First-principles data

Within rev-vdW-DF2, Hf/N-terminated HfN(100) with adsorbed Hf(NH$_3$)I is found to have a closest Hf(ads)–N(surf) contact of 2.10 Å, a minimum Hf-Hf bond length between adsorbate and surface of 3.07 Å, a closest I(ads)–Hf(surf) contact of 3.06 Å, an internal Hf-I bond length of the adsorbate of 2.90 Å, an internal Hf-N bond length of the adsorbate of 2.37 Å and an internal N-H bond length of the adsorbate of 1.03 Å.